Compound, Symmetry, Case, Theory, Result, measured
Ba3ScRuAsO4, P4/nmm, (001) surface, r²SCAN+rVV10, vacuum work function 1.10 eV, -
TaKSe2, No. 194, -, r²SCAN+rVV10, volume 22.3 Å³ per atom, -
FePt2, I4/mmm, "pH: 0, face: (1 0 3)", RPBE, RPBE adsorption potential U_ads of OH 0.31 V; electrosorption valency of OH (RPBE) -1, -
fcc calcium metal, No. 225, -, r²SCAN+rVV10, ρ 1.56 g cm⁻³; cohesive energy 2.21 eV atom⁻¹; D(EF) 1.244 per eV per atom, "density 1550 kg/m³ (α fcc, 298 K), cohesive energy 1.85 eV per atom (sublimation energy)"
Pd2Ni7, No. 71, -, r2SCAN, E_f 0.04 eV atom⁻¹, -
IrRuMnSi, No. 216, -, r2SCAN, volume 13.1 Å³ per atom, -
hafnium lead carbide MAX phase, -, -, r2SCAN, volume 17.9 Å³ per atom, -
CaZnC2O6, No. 113, -, "PBEsol, at the ground state's structure", predicted Ce³⁺ 5d level position below the host CBM 0.77 eV, -